Computed values

With r2SCAN meta-GGA, we obtain for Sr5P2O2 (Pnma) a mass density of 3.78 g/cc, a formation energy ΔE$_{cp}$ relative to the most competing phases of 37 meV/atom and a crystal binding energy relative to isolated atoms of 4.39 eV per atom.
With r2SCAN meta-GGA, we obtain for δ-yttrium dihydride a mass density of 4.29 g/cc, a formation energy ΔE$_{cp}$ relative to the most competing phases of -27 meV/atom, a crystal binding energy relative to isolated atoms of 3.73 eV per atom and an electronic DOS g(E$_{F}$) of 0.22 per eV per atom. Measurements on YH2 (Fm-3m) find a density of 4.29 g/cm³ (fcc).
Calculations on CuPt$_{4}$Sb$_{3}$ (P1) with r2SCAN+rVV10 yield a mass density of 13.51 g/cc, a formation energy ΔE$_{cp}$ relative to the most competing phases of 181 meV/atom, a crystal binding energy relative to isolated atoms of 4.81 eV per atom and an electronic DOS g(E$_{F}$) of 0.42 per eV per atom.
Calculations on Sc$_{2}$YO$_{4}$ (Pmc2$_{1}$) (no spin) with r2SCAN meta-GGA yield a mass density of 4.95 g/cc, a crystal binding energy relative to isolated atoms of 6.98 eV per atom and an electronic DOS g(E$_{F}$) of 0.272 per eV per atom.
Calculations on Zn2CrS4 (Cm) with r2SCAN+rVV10 yield a mass density of 3.94 g/cc, a formation energy ΔE$_{cp}$ relative to the most competing phases of 110 meV/atom, a crystal binding energy relative to isolated atoms of 3.62 eV per atom and an electronic DOS g(E$_{F}$) of 0.21 per eV per atom.
With r2SCAN meta-GGA, we obtain for Ga$_{2}$Mg$_{6}$O$_{9}$ (R$\bar{3}$m) (no spin) a mass density of 4.14 g/cc and a crystal binding energy relative to isolated atoms of 5.12 eV per atom.
With r2SCAN meta-GGA, we obtain for MgVBe2 (Pmm2) a mass density of 2.94 g/cc, a formation energy ΔE$_{cp}$ relative to the most competing phases of 178 meV/atom, a crystal binding energy relative to isolated atoms of 3.50 eV per atom and an electronic DOS g(E$_{F}$) of 0.42 per eV per atom.
Calculations on CuAg$_{2}$SbO$_{4}$ (P$\bar{1}$) with r2SCAN+rVV10 yield a mass density of 6.82 g/cc, a formation energy ΔE$_{cp}$ relative to the most competing phases of 193 meV/atom, a crystal binding energy relative to isolated atoms of 3.84 eV per atom and an electronic DOS g(E$_{F}$) of 0.33 per eV per atom.
With r2SCAN meta-GGA, we obtain for PdFe$_{2}$Mn (P4/mmm) a mass density of 8.52 g/cc, a formation energy ΔE$_{cp}$ relative to the most competing phases of 98 meV/atom, a crystal binding energy relative to isolated atoms of 4.34 eV per atom and an electronic DOS g(E$_{F}$) of 0.52 per eV per atom.
Calculations on Al$_{2}$CoFe (Imma) with r2SCAN meta-GGA yield a mass density of 5.81 g/cc, a crystal binding energy relative to isolated atoms of 4.52 eV per atom and an electronic DOS g(E$_{F}$) of 0.451 per eV per atom.
With r2SCAN meta-GGA, we obtain for Ge$_{3}$WN$_{4}$ (P$\bar{1}$) a mass density of 6.64 g/cc, a formation energy ΔE$_{cp}$ relative to the most competing phases of 19 meV/atom, a crystal binding energy relative to isolated atoms of 5.09 eV per atom and an electronic DOS g(E$_{F}$) of 0.04 per eV per atom.
With DFT (PBEsol), we obtain for Pd$_{3}$FeSi$_{2}$ (P2$_{1}$/m) a mass density of 9.00 g/cc, a formation energy ΔE$_{cp}$ relative to the most competing phases of 80 meV/atom and an electronic DOS g(E$_{F}$) of 0.35 per eV per atom.
Calculations on Mo$_{2}$Ba$_{3}$As$_{4}$ (P$\bar{4}$3m) with r2SCAN meta-GGA yield a mass density of 5.39 g/cc and a crystal binding energy relative to isolated atoms of 3.98 eV per atom.
Calculations on CuPI$_{5}$ (P2$_{1}$) with r2SCAN+rVV10 yield a mass density of 4.86 g/cc, a formation energy ΔE$_{cp}$ relative to the most competing phases of 40 meV/atom, a crystal binding energy relative to isolated atoms of 2.21 eV per atom and an electronic DOS g(E$_{F}$) of 0.59 per eV per atom.
With r2SCAN+U, we obtain for Fe$_{2}$O$_{5}$P (C2/c) a mass density of 4.11 g/cc and a formation energy ΔE$_{cp}$ relative to the most competing phases of 2 meV/atom. As measured, Fe2O5P (α, Pnma) has a density of 4.039 g/cm³ (single crystal).
With r2SCAN meta-GGA, we obtain for Cu$_{2}$Mn$_{6}$MgBa$_{3}$As$_{6}$Te$_{2}$ (P3m1) a mass density of 5.48 g/cc, a formation energy ΔE$_{cp}$ relative to the most competing phases of 133 meV/atom and a crystal binding energy relative to isolated atoms of 3.61 eV per atom.